HISS run on Zr3PtNiAgAl3 (P-62c) (remark: doubtful: it includes the strain energy of another functional's geometry) finished: energy relative to the ordered P-6 structure = 8.733 meV per atom
optB86b-vdW run on Ru1 Se1 Te1 Ti6 (P-62c) (remark: doubtful: it includes the strain energy of another functional's geometry) finished: energy relative to the ordered P-6 structure = 18.79 meV per atom
vdW-DF-C09 run on Al3 Co1 Ir1 Ni1 Zr3 (P-62m) (remark: doubtful: it includes the strain energy of another functional's geometry) finished: energy relative to the ordered P-6 structure = 1.587 meV per atom
HSE06 run on Cu1 Sc6 Se1 Te1 (P-62m) (remark: doubtful: it includes the strain energy of another functional's geometry) finished: energy relative to the ordered P-6 structure = 2.350 meV per atom
SCAN+rVV10 run on Sc3RuCoAl3Ga (Pm), Pm order with 67% unlike pairs (remark: doubtful: it includes the strain energy of another functional's geometry) finished: energy relative to the ordered P-6 structure = 28.94 meV per atom